Crystal & Symmetry & System & Theory & Remark & Result \\
\hline
4H-SiC & P6$_3$mc, hexagonal & Si-site As, 4H polytype, quasicubic silicon site, +1 charge state, defect density 1 × 10²⁰ cm⁻³, without phonon-electron scattering & PBEsol (partly with r2SCAN force constants) + T-matrix and Boltzmann transport & the same calculation in r2SCAN missed its lab check on dopants that give free carriers; the defect's scattering is probably a little low & lattice thermal conductivity at 300 K (perpendicular to c) 228 W/(m K); lattice thermal conductivity at 300 K (along c) 203 W/(m K) \\
gas-phase DEA reaction WBr5 + e⁻ → WBr4 + Br⁻ & - & - & B2GP-PLYP-D3(BJ)//ωB97X-D3(BJ) & not checked against measurements & thermochemical threshold energy at 0 K -0.96 eV \\
dissociative ionization of gaseous NiOI into NiI + O⁺ + 2 e⁻ by electron impact & - & - & ωB97M-V//ωB97X-D3(BJ) & not checked against measurements; the double hybrid and the other functionals disagree & thermochemical threshold energy at 0 K 16.75 eV \\
a single Ta adatom at a B step (with a triangular microfacet) of Cu(111) & - & - & PBEsol & the same calculation in r2SCAN+rVV10 missed its lab check on metal adatoms; the adatom is metastable, as it's lower once it enters or rearranges the surface; functionals disagree on its spin & adsorption energy at the step's foot, from the free atom (negative if bound) -6.161 eV \\
sinoite (Si$_2$N$_2$O) & - & O on the N site, charge 0, spin 1/2, about C1 symmetry, nucleus: O with 2 Si at 1.62 to 1.63 Å, 4.4 Å from the atom with the most spin & r2SCAN on HSE06 geometries & this charge is never the stable one & quadrupole coupling eQVzz/h of ¹⁷O -5.26 MHz; net spin on the atom (in its Voronoi cell) 0.005 electrons \\
amorphous indium gallium zinc oxide with an atomic ratio of In:Ga:Zn = 1:4:1 & - & O atom (bonded to 3 Ga; 2.66 Å from the defect) at interstitial H (charge -1; as H on metal; nearest metals Ga at 1.6 Å, Ga at 2.2 Å, Ga at 3.2 Å, Ga at 3.3 Å and In at 3.4 Å) & r2SCAN & such values missed their lab check; a learned potential made the glass; usually not the lowest form at this charge; includes a lasting rearrangement of the glass & quadrupole coupling C_Q of ¹⁷O -4.48 MHz; field-gradient asymmetry η 0.71 \\
epitaxial Pt strained to the in-plane lattice of W(100) & - & - & PBEsol & the same calculation in r2SCAN+rVV10 missed its lab check on wetting & energy per atom to add monolayer 1 from the unstrained bulk metal (negative if it wets) -1.30 eV; energy per atom to add monolayer 2 from the unstrained bulk metal -0.11 eV; energy per atom to add monolayer 3 from the unstrained bulk metal 0.38 eV; change in surface energy from the first monolayer, against the bulk metal -2.10 J/m²; energy per atom to bury the first monolayer under the substrate's top layer 1.92 eV \\
β-Si3N4 & P63/m & Se on N's site, on the N site with 3 Si neighbours at a mean 1.73 Å, net spin 1 μB at charge 0 and 0 μB at charge -1 & DD-r2SCAN & one charge is never the lowest (negative U); such values missed their lab check & relaxation energy (charge 0, from the geometry of charge -1) 1.32 eV; Huang Rhys factor (charge 0, from the geometry of charge -1) 28; effective phonon energy (charge 0, along the 0/-1 configuration coordinate) 42 meV; relaxation energy (charge -1, from the geometry of charge 0) 1.43 eV; Huang Rhys factor (charge -1, from the geometry of charge 0) 28; effective phonon energy (charge -1, along the 0/-1 configuration coordinate) 47 meV \\
bond scission of adsorbed WCl$_2$ that gives WCl* and Cl* on tungsten (110) & - & - & RPBE//rev-vdW-DF2 & - & activation barrier from the adsorbed reactant 0.79 eV \\
native-oxide Si-H bond rupture by HF in aqueous media (Si(OSiH$_3$)$_2$(SiH$_3$)-H cluster model of the oxide on silicon) & - & 3 added explicit waters, c(etchant) = 1 mol/L, along the associative path & PBE0-D3(BJ)/SMD//B3LYP-D4 & this method missed its lab check; the change with temperature is unreliable & log10 of the Eyring rate per bond in s⁻¹ (80 °C, 1 mol/L of etchant) 0.5 \\
m-HfO$_2$ & - & O self-interstitial, N↑ − N↓ equivalent to 1 μB at q = +1 and 0 μB at q = 0 & r2SCAN & - & mass-weighted displacement ΔQ between the charge states (+1/0) 6.19 amu^½ Å; largest displacement of an atom between the charge states (+1/0) 0.85 Å \\
P42/nmc-phase Hf$_{0.5}$Zr$_{0.5}$O$_2$ whose cation sites are 6.25% Sc and whose O sites are 1.56% vacant, the vacancies compensating the dopant & - & film constrained in plane to the (111) net of the polar phase, biaxially strained by +2%, own lowest-energy orientation, alloy modeled by one Hf$_{15}$Zr$_{15}$Sc$_2$O$_{63}$ SQS & r2SCAN+rVV10 & not checked against measurements; the tetragonal cell is distorted, and is tetragonal only on average & mean optical permittivity 4.85 \\
aqueous conversion of [MoO3(C2H3O2)(C2H4O2)]⁻ (distorted octahedral, singlet, ligand bound by 3 carboxyl O, protonated at carboxyl O) to [MoO2(C2H3O2)2(OH)(H2O)]⁻ (octahedral, singlet, ligand bound by 2 carboxyl O) & - & balanced by liquid water; ligand, in any protonation state: acetate & ωB97M-V/SMD//B3LYP-D4 with no outer waters & not checked against measurements & standard Gibbs energy change at 25 °C 12.9 kJ/mol \\
wz-Al$_{0.67}$Sc$_{0.33}$N with a cation-site Gd concentration of 12.5% & - & no applied stress, one quasirandom Al$_{26}$Sc$_{16}$Gd$_6$N$_{48}$ supercell, single-domain homogeneous reversal by way of the h-BN-type structure & r2SCAN & - & spontaneous polarization (half the charge switched along c) 98.0 μC/cm² \\
As + Se system (two neutral atoms in free space) & - & head-on impact, CM-frame energies, lowest electronic state obtained & scalar-relativistic PBE0 & not checked against measurements & distance of closest approach (at 1 eV) 1.706 Å; distance of closest approach (at 3 eV) 1.646 Å; distance of closest approach (at 10 eV) 1.510 Å; distance of closest approach (at 30 eV) 1.315 Å; distance of closest approach (at 100 eV) 1.049 Å; distance of closest approach (at 300 eV) 0.816 Å \\
aqueous half-reaction [FeF3(H2O)3] + e⁻ ⇌ [FeF3(H2O)3]⁻ & - & - & r2SCAN-D4/SMD//B3LYP-D4 with 12 explicit outer waters & the method's mean absolute error on like measurements is 0.30 V & standard reduction potential vs SHE -0.12 V \\
gaseous SiCl3(NEtMe)⁻ & - & doublet, anion of: trichloro(ethylmethylamino)silane & ωB97X-D3(BJ) & - & Hirshfeld charge on the Si atom 0.21 e; least positive Hirshfeld charge on one Cl atom -0.35 e; most positive Hirshfeld charge on one Cl atom -0.23 e; Hirshfeld charge on the ethylmethylamido ligand -0.29 e; Hirshfeld spin population on the Si atom 0.53; lowest Hirshfeld spin population on one Cl atom 0.05 \\
clean Si(001)-2×1, with its top layer of Ge & - & reaction InCH3(g) → InCH3* (adsorption of a growth species), 2.36 nm² cell & r2SCAN+rVV10 & - & change in the cell's outward dipole (with the molecule adsorbed, from the slab before adsorption) 0.31 e Å \\
wurtzite AlN co-doped with Ga (12.5% of cation sites) and Lu (12.5% of cation sites) & - & zero pressure, one Al$_{36}$Ga$_6$Lu$_6$N$_{48}$ SQS, single-domain state & r2SCAN+rVV10 & not checked against measurements & piezoelectric constant e33 1.61 C/m²; piezoelectric constant e31 -0.62 C/m²; piezoelectric constant e15 -0.33 C/m²; piezoelectric constant e31,f of a clamped film -1.23 C/m² \\
H⁻ formation from gaseous CHBrI by electron-induced ion-pair dissociation, leaving CBrI⁺ & - & - & CCSD(T)//ωB97X-D3(BJ) & not checked against measurements & thermochemical threshold energy at 0 K 11.49 eV \\
S-for-Cu substitution at the metastable Σ5 (310)[001] STGB of θ-CuAl$_2$ & - & 1 solute atom per 0.91 nm² & r2SCAN & not checked against measurements & Rice-Wang change in the work of separation per solute atom (negative if embrittling) (solute at its most stable site on either fracture surface) -0.76 eV; change in the work of separation per area (solute at its most stable site on either fracture surface) -0.13 J/m²; free-surface segregation energy from a substitutional site in bulk CuAl2 (negative if bound) (solute at its most stable site on either fracture surface) -2.23 eV \\
gas-phase reaction InI2 → InI + I & - & - & a collision-limit estimate on PBE0-D3(BJ) & not checked against measurements & log10 of an upper bound on the high-pressure rate constant in s⁻¹ (200 °C) 3.1; log10 of an upper bound on the high-pressure rate constant in s⁻¹ (300 °C) 5.2; log10 of an upper bound on the high-pressure rate constant in s⁻¹ (400 °C) 6.7 \\
the gas-phase reaction Mg(C5Me5)2 → Mg(C5Me5) + C5Me5 & - & - & ωB97M-V//PBE0-D3(BJ) & not checked against measurements & bond dissociation enthalpy at 298 K 321.2 kJ/mol; Gibbs energy of reaction at 298 K and 1 bar 257 kJ/mol; Gibbs energy of reaction at 500 K and 1 bar 209 kJ/mol; Gibbs energy of reaction at 700 K and 1 bar 162 kJ/mol \\
Ti(NMe2)4 adsorbed on bare Ge(100), with buckled dimers (p(2×2)) & - & coverage 0.78 per nm², intact & r2SCAN+rVV10 & this method missed its lab check & adsorption energy (negative if bound) -2.26 eV \\